DFT results

Calculations on gaseous CuF(dmap) (name: (1-dimethylamino-2-propoxo)fluorocopper) with ωB97M-V without VV10//ωB97X-D3(BJ) (remark: not checked against measurements) yield an α_iso (static, electronic) of 14.5 Å³.

With detailed balance with unit sticking on optB88-vdW//rev-vdW-DF2, we obtain for CH3CH(CH3)NCHCHNC(CH2)CH3* on Al/Co-terminated CoAl(110) (remark: the same calculation in rev-vdW-DF2 missed its lab check on binding energies) a log10 of the rate constant for desorption in s⁻¹ at 200 °C of -19.0, a log10 of the rate constant for desorption in s⁻¹ at 300 °C of -12.0 and a log10 of the rate constant for desorption in s⁻¹ at 400 °C of -7.1.

With harmonic transition-state theory on rev-vdW-DF2, we obtain for the reaction TaCl5* + AlH2* → TaCl4* + AlH2Cl* on Al-terminated Al3Ta(110) (remark: this method missed its lab check on barriers) a log₁₀(k_1/s⁻¹), forward step, per site with θ = 1 for each adsorbed reactant, T = 200 °C of 11.4, a log₁₀(k_1/s⁻¹), forward step, per site with θ = 1 for each adsorbed reactant, T = 300 °C of 11.6 and a log₁₀(k_1/s⁻¹), forward step, per site with θ = 1 for each adsorbed reactant, T = 400 °C of 11.7.

Calculations on the HfI4 adsorption complex on clean Ir(111) (adsorbed without dissociation, 0.98/nm²) with r2SCAN+rVV10 (remark: partly dissociated, with a bond stretched by over 18%; at best metastable, as a reacted form is lower in r2SCAN+rVV10) yield a total Bader charge summed over the adsorbate atoms, net of nuclear charge of 0.67 e and a work function change upon adsorption of -1.16 eV.